Computed values

Compound, Space group, System, Theory, Result
Zn₃Se₂Te, I-4m2, -, GGA-PBEsol, lattice constant a 4.100 Å; unit-cell parameter c 17.27 Å; mass density 5.510 g cm⁻³; nearest-neighbor distance averaged over all atoms 2.485 Å
NbNiGe, I4/mmm, -, r²SCAN, lattice constant a 3.634 Å; unit-cell parameter c 12.95 Å; mass density 8.709 g cm⁻³; nearest-neighbor distance averaged over all atoms 2.488 Å
TiSiC₂, R3m, -, GGA-PBEsol, lattice constant a 3.170 Å; unit-cell parameter c 15.99 Å; mass density 3.580 g cm⁻³; nearest-neighbor distance averaged over all atoms 1.928 Å; minimum distance from Si to its nearest neighbors 1.901 Å; longest Si bond length in the first coordination shell 1.919 Å
Ti₂HgCl₄, C2/m, under an applied pressure of 1 GPa, r²SCAN+D3(BJ), lattice constant a 17.50 Å; b 3.192 Å; unit-cell parameter c 5.791 Å; mass density 4.501 g cm⁻³; nearest-neighbor distance averaged over all atoms 2.549 Å; minimum distance from Ti to its nearest neighbors 2.429 Å
LaInGa, P3m1, -, GGA-PBEsol, lattice constant a 4.531 Å; unit-cell parameter c 4.351 Å; mass density 6.942 g cm⁻³; nearest-neighbor distance averaged over all atoms 2.834 Å
TaMoS₃Te, P3m1, -, rVV10, lattice constant a 3.367 Å; unit-cell parameter c 12.88 Å; mass density 6.572 g cm⁻³; nearest-neighbor distance averaged over all atoms 2.530 Å
TaInS₂, P-6m2, -, r²SCAN, lattice constant a 3.313 Å; unit-cell parameter c 8.802 Å; mass density 7.143 g cm⁻³; nearest-neighbor distance averaged over all atoms 2.560 Å; minimum distance from In to its nearest neighbors 2.847 Å; longest In bond length in the first coordination shell 2.847 Å
Mg₂PdO₄, Cmmm, -, r²SCAN, lattice constant a 5.951 Å; b 8.486 Å; unit-cell parameter c 3.001 Å; mass density 4.799 g cm⁻³; nearest-neighbor distance averaged over all atoms 2.036 Å
VInSbF₆, P3, -, r²SCAN+rVV10, lattice constant a 5.843 Å; unit-cell parameter c 4.891 Å; mass density 4.610 g cm⁻³; nearest-neighbor distance averaged over all atoms 2.079 Å; minimum distance from V to its nearest neighbors 2.033 Å; longest V bond length in the first coordination shell 2.135 Å
Sc₈In, I4/mmm, -, r²SCAN, lattice constant a 9.837 Å; unit-cell parameter c 4.519 Å; mass density 3.603 g cm⁻³; nearest-neighbor distance averaged over all atoms 3.211 Å; average distance from Sc to its 12 nearest neighbors 3.254 Å
MgScCu2, Fm-3m, -, r²SCAN, lattice constant a 6.347 Å; mass density 5.100 g cm⁻³; nearest-neighbor distance averaged over all atoms 2.748 Å
Cd2HgS2Te, I-4m2, -, HSE06, lattice constant a 4.348 Å; unit-cell parameter c 18.20 Å; mass density 5.956 g cm⁻³; nearest-neighbor distance averaged over all atoms 2.617 Å